Simulation summary

Calculations on Ge3Si2Sn in Imm2 with DFT (PBE) yield a cell volume per atom of 24.4 Å^3/atom.